Calculated properties

graphite(0001), recoil ejection of C from the surface, kick along the outward normal to the C atom, which has 3 C-C bonds to the surface and is outermost, 1.30 nm² cell at 0 K by DFT (r2SCAN) -> mean C-C bond length between it and the surface before the kick 1.42 Å, pre-recoil Bader charge QB of the C that receives the kick 0.05 e, avg. Bader charge (bonded C neighbors, pre-kick) -0.05 e